In2AlN2As (space group Imm2), neutral N-on-As antisite, 30-atom cell, from the pure elements by DFT-LDA (remark: doubtful: it includes the strain energy of another functional's geometry) => formation energy E_f -0.3 eV
Cd5Zn3Se6Te2 (space group R3m), neutral Te interstitial, 48-atom cell, from the pure elements by GGA-PBEsol => formation energy E_f 1.5 eV
GaCr2Se4 (space group Fd-3m, cubic), neutral gallium vacancy (V_Ga), 28-atom simulation cell, with respect to the elemental phases by HSE06 hybrid DFT (remark: doubtful: it includes the strain energy of another functional's geometry) => formation energy E_f -0.6 eV
AlGa2InSb4 (space group P-42m, tetragonal), neutral indium vacancy (V_In), 32-atom simulation cell, with respect to the elemental phases by r²SCAN+D4 => formation energy E_f 2.8 eV
Rh7ScCa2P3 (space group I-4m2, tetragonal), neutral phosphorus vacancy (V_P) (5-fold site), 26-atom simulation cell, with respect to the elemental phases by HSE06 hybrid DFT (remark: doubtful: it includes the strain energy of another functional's geometry) => formation energy E_f 4.4 eV
In4ScY2La (space group R-3m, rhombohedral), neutral scandium vacancy (V_Sc), 32-atom simulation cell, with respect to the elemental phases by PET-OMAD-S (machine-learned potential) => formation energy E_f 1.5 eV
CaFeO2Cl (space group C2/m), neutral Fe vacancy, 30-atom cell, from the pure elements by r²SCAN+rVV10 (remark: not the ground state; doubtful: it includes the strain energy of another functional's geometry) => formation energy E_f 4.5 eV
In2Ir (space group Fm-3m, cubic), neutral native iridium interstitial (Ir_i), 24-atom supercell, Ir-rich conditions by r²SCAN-L (remark: doubtful: it includes the strain energy of another functional's geometry) => formation energy E_f 0.0 eV
Ga3ZnZr2 (space group R-3m, rhombohedral), neutral zinc-on-gallium antisite defect (Zn_Ga), 24-atom simulation cell, with respect to the elemental phases by MACE-MPA-0 (machine-learned potential) => formation energy E_f 0.2 eV
TiHf3Se6Te2 (space group P2/m, monoclinic), neutral tellurium vacancy (V_Te), 24-atom simulation cell, with respect to the elemental phases by r²SCAN+D3(BJ) => formation energy E_f 3.1 eV
Ga3Sc4Ge (space group Pmm2, orthorhombic), neutral germanium-on-scandium antisite defect (Ge_Sc) (next to 6 Ga and 1 Ge), 32-atom simulation cell, with respect to the elemental phases by r2SCAN meta-GGA => formation energy E_f 2.6 eV
Bi3Ca4Ba2F2 (space group I4/mmm, tetragonal), neutral bismuth vacancy (V_Bi) (8-fold site), 33-atom simulation cell, with respect to the elemental phases by r²SCAN+SOC (remark: doubtful: it includes the strain energy of another functional's geometry) => formation energy E_f 4.1 eV